Simulation summary

At the G0W0 from r2SCAN level, IrMgSb (F-43m) shows an excited-electron lifetime at 2 eV from one-shot GW of 4.9 fs, an electron inelastic mean free path λ at 2 eV in the G0W0 approximation of 4.8 nm, an electron inelastic mean free path λ at 5 eV in the G0W0 approximation of 1.6 nm, a G0W0 hole lifetime at 2 eV of 4.5 fs and a G0W0 hole inelastic mean free path at 2 eV of 1.0 nm. At the G0W0 from r2SCAN level, HfAg3 (P4/nmm) shows an excited-electron lifetime at 2 eV from one-shot GW of 8.3 fs, an electron inelastic mean free path λ at 2 eV in the G0W0 approximation of 4.9 nm, an electron inelastic mean free path λ at 5 eV in the G0W0 approximation of 0.9 nm, a G0W0 hole lifetime at 2 eV of 5.2 fs and a G0W0 hole inelastic mean free path at 2 eV of 3.0 nm. At the G0W0 from r2SCAN level, Ag2K3 (C2/c) shows an excited-electron lifetime at 2 eV from one-shot GW of 2.3 fs, an electron inelastic mean free path λ at 2 eV in the G0W0 approximation of 0.9 nm, an electron inelastic mean free path λ at 5 eV in the G0W0 approximation of 0.296 nm, a G0W0 hole lifetime at 2 eV of 2.3 fs and a G0W0 hole inelastic mean free path at 2 eV of 0.9 nm. At the G0W0 from r2SCAN level, Ta3Mg5N8 (R-3m) shows an excited-electron lifetime at 2 eV from one-shot GW of 2.53 fs, an electron inelastic mean free path λ at 2 eV in the G0W0 approximation of 0.7 nm, an electron inelastic mean free path λ at 5 eV in the G0W0 approximation of 1.4 nm, a G0W0 hole lifetime at 2 eV of 17.5 fs and a G0W0 hole inelastic mean free path at 2 eV of 3.9 nm. At the G0W0 from r2SCAN level, Ti4InN3 (P63/mmc) shows an excited-electron lifetime at 2 eV from one-shot GW of 4.0 fs, an electron inelastic mean free path λ at 2 eV in the G0W0 approximation of 0.8 nm, an electron inelastic mean free path λ at 5 eV in the G0W0 approximation of 0.3 nm, a G0W0 hole lifetime at 2 eV of 6.0 fs and a G0W0 hole inelastic mean free path at 2 eV of 2.4 nm. According to G0W0 from r2SCAN, Zn2Cu4Y (I4/mmm) has an excited-electron lifetime at 2 eV from one-shot GW of 7.6 fs, an electron inelastic mean free path λ at 2 eV in the G0W0 approximation of 3.6 nm, an electron inelastic mean free path λ at 5 eV in the G0W0 approximation of 1.3 nm, a G0W0 hole lifetime at 2 eV of 12.2 fs and a G0W0 hole inelastic mean free path at 2 eV of 2.6 nm. According to G0W0 from r2SCAN, ZrTi2N (Cmmm) has an excited-electron lifetime at 2 eV from one-shot GW of 5.6 fs, an electron inelastic mean free path λ at 2 eV in the G0W0 approximation of 2.1 nm, an electron inelastic mean free path λ at 5 eV in the G0W0 approximation of 0.3 nm, a G0W0 hole lifetime at 2 eV of 2.5 fs and a G0W0 hole inelastic mean free path at 2 eV of 0.75 nm. At the G0W0 from r2SCAN level, Ta2InSe4 (Imm2) shows an excited-electron lifetime at 2 eV from one-shot GW of 9.2 fs, an electron inelastic mean free path λ at 2 eV in the G0W0 approximation of 3.1 nm, an electron inelastic mean free path λ at 5 eV in the G0W0 approximation of 0.8 nm, a G0W0 hole lifetime at 2 eV of 6.8 fs and a G0W0 hole inelastic mean free path at 2 eV of 2.01 nm. According to G0W0 from r2SCAN, β-MoB (Cmcm) has an excited-electron lifetime at 2 eV from one-shot GW of 7.1 fs, an electron inelastic mean free path λ at 2 eV in the G0W0 approximation of 2.9 nm, an electron inelastic mean free path λ at 5 eV in the G0W0 approximation of 1.0 nm, a G0W0 hole lifetime at 2 eV of 9.7 fs and a G0W0 hole inelastic mean free path at 2 eV of 5.1 nm. According to G0W0 from r2SCAN, SnLi (Fd-3m) has an excited-electron lifetime at 2 eV from one-shot GW of 5.2 fs, an electron inelastic mean free path λ at 2 eV in the G0W0 approximation of 4.0 nm, an electron inelastic mean free path λ at 5 eV in the G0W0 approximation of 1.8 nm, a G0W0 hole lifetime at 2 eV of 7.2 fs and a G0W0 hole inelastic mean free path at 2 eV of 5.5 nm. At the G0W0 from r2SCAN level, HgAgY2 (Fm-3m) shows an excited-electron lifetime at 2 eV from one-shot GW of 3.6 fs, an electron inelastic mean free path λ at 2 eV in the G0W0 approximation of 1.7 nm, an electron inelastic mean free path λ at 5 eV in the G0W0 approximation of 0.4 nm, a G0W0 hole lifetime at 2 eV of 2.3 fs and a G0W0 hole inelastic mean free path at 2 eV of 1.9 nm. At the G0W0 from r2SCAN level, Y4NiAg (F-43m) shows an excited-electron lifetime at 2 eV from one-shot GW of 3.73 fs, an electron inelastic mean free path λ at 2 eV in the G0W0 approximation of 0.3 nm, an electron inelastic mean free path λ at 5 eV in the G0W0 approximation of 0.1 nm, a G0W0 hole lifetime at 2 eV of 5.2 fs and a G0W0 hole inelastic mean free path at 2 eV of 0.3 nm. According to G0W0 from r2SCAN, AlCuZr4 (I422) has an excited-electron lifetime at 2 eV from one-shot GW of 5.0 fs, an electron inelastic mean free path λ at 2 eV in the G0W0 approximation of 1.4 nm, an electron inelastic mean free path λ at 5 eV in the G0W0 approximation of 0.3 nm, a G0W0 hole lifetime at 2 eV of 2.2 fs and a G0W0 hole inelastic mean free path at 2 eV of 0.7 nm. At the G0W0 from r2SCAN level, Pb2Pd3Te2 (Pmmn) shows an excited-electron lifetime at 2 eV from one-shot GW of 8.6 fs, an electron inelastic mean free path λ at 2 eV in the G0W0 approximation of 3.8 nm, an electron inelastic mean free path λ at 5 eV in the G0W0 approximation of 1.7 nm, a G0W0 hole lifetime at 2 eV of 8.6 fs and a G0W0 hole inelastic mean free path at 2 eV of 1.18 nm. At the G0W0 from r2SCAN level, Cu3Ge (Pm-3m) shows an excited-electron lifetime at 2 eV from one-shot GW of 12.7 fs, an electron inelastic mean free path λ at 2 eV in the G0W0 approximation of 15.3 nm, an electron inelastic mean free path λ at 5 eV in the G0W0 approximation of 4.3 nm, a G0W0 hole lifetime at 2 eV of 19.2 fs and a G0W0 hole inelastic mean free path at 2 eV of 3.09 nm. At the G0W0 from r2SCAN level, Os4BaSb12 skutterudite shows an excited-electron lifetime at 2 eV from one-shot GW of 15.6 fs, an electron inelastic mean free path λ at 2 eV in the G0W0 approximation of 3.4 nm, an electron inelastic mean free path λ at 5 eV in the G0W0 approximation of 1.9 nm, a G0W0 hole lifetime at 2 eV of 3.7 fs and a G0W0 hole inelastic mean free path at 2 eV of 1.1 nm. According to G0W0 from r2SCAN, shandite-type Tl2Ni3S2 has an excited-electron lifetime at 2 eV from one-shot GW of 5.4 fs, an electron inelastic mean free path λ at 2 eV in the G0W0 approximation of 3.7 nm, an electron inelastic mean free path λ at 5 eV in the G0W0 approximation of 1.1 nm, a G0W0 hole lifetime at 2 eV of 1.9 fs and a G0W0 hole inelastic mean free path at 2 eV of 0.213 nm. According to G0W0 from r2SCAN, Ta2GaC MAX phase (P63/mmc) has an excited-electron lifetime at 2 eV from one-shot GW of 8.8 fs, an electron inelastic mean free path λ at 2 eV in the G0W0 approximation of 3.7 nm, an electron inelastic mean free path λ at 5 eV in the G0W0 approximation of 0.9 nm, a G0W0 hole lifetime at 2 eV of 10.3 fs and a G0W0 hole inelastic mean free path at 2 eV of 4.4 nm. At the G0W0 from r2SCAN level, MgAg2Zn (Fm-3m) shows an excited-electron lifetime at 2 eV from one-shot GW of 16.3 fs, an electron inelastic mean free path λ at 2 eV in the G0W0 approximation of 18.6 nm, an electron inelastic mean free path λ at 5 eV in the G0W0 approximation of 4.7 nm, a G0W0 hole lifetime at 2 eV of 10.0 fs and a G0W0 hole inelastic mean free path at 2 eV of 11.6 nm. According to G0W0 from r2SCAN, MgTc (P4/nmm) has an excited-electron lifetime at 2 eV from one-shot GW of 7.1 fs, an electron inelastic mean free path λ at 2 eV in the G0W0 approximation of 2.1 nm, an electron inelastic mean free path λ at 5 eV in the G0W0 approximation of 1.6 nm, a G0W0 hole lifetime at 2 eV of 6.3 fs and a G0W0 hole inelastic mean free path at 2 eV of 2.3 nm. At the G0W0 from r2SCAN level, AlZr4C3 (P63/mmc) (start: r²SCAN) shows an excited-electron lifetime at 2 eV from one-shot GW of 10.1 fs, an electron inelastic mean free path λ at 2 eV in the G0W0 approximation of 4.3 nm, a G0W0 hole lifetime at 2 eV of 13.8 fs, a G0W0 hole inelastic mean free path at 2 eV of 3.9 nm and an electron inelastic mean free path λ at 5 eV in the G0W0 approximation of 0.8 nm. At the G0W0 from r2SCAN level, SrRh4Si3 (P21/m) (start: r²SCAN) shows an excited-electron lifetime at 2 eV from one-shot GW of 7.8 fs, an electron inelastic mean free path λ at 2 eV in the G0W0 approximation of 2.9 nm, a G0W0 hole lifetime at 2 eV of 5.9 fs, a G0W0 hole inelastic mean free path at 2 eV of 0.8 nm and an electron inelastic mean free path λ at 5 eV in the G0W0 approximation of 0.9 nm. According to G0W0 from r2SCAN, 1T-TiTe2 (P-3m1) has an excited-electron lifetime at 2 eV from one-shot GW of 3.18 fs, an electron inelastic mean free path λ at 2 eV in the G0W0 approximation of 0.8 nm, an electron inelastic mean free path λ at 5 eV in the G0W0 approximation of 1.6 nm, a G0W0 hole lifetime at 2 eV of 6.6 fs and a G0W0 hole inelastic mean free path at 2 eV of 2.7 nm. At the G0W0 from r2SCAN level, RhCaP (P213) shows an excited-electron lifetime at 2 eV from one-shot GW of 8.4 fs, an electron inelastic mean free path λ at 2 eV in the G0W0 approximation of 2.2 nm, an electron inelastic mean free path λ at 5 eV in the G0W0 approximation of 0.5 nm, a G0W0 hole lifetime at 2 eV of 6.0 fs and a G0W0 hole inelastic mean free path at 2 eV of 0.7 nm.